Calculated properties

compound, system, method, remark, "mean ICOHP of the intact Cu–Cu back bonds before modification, for surface Cu bonded to 1 Br of the added atoms [eV]", "average back-bond ICOHP to Cu after surface modification (unbroken bonds, surface Cu with 1 added Br) [eV]"
"Cu(111) surface carrying 4.6 adsorbed bromine atoms per nm², with no termination before adsorption", 0.66 nm² cell, r²SCAN+rVV10, from a provisional projection, -0.86, -0.82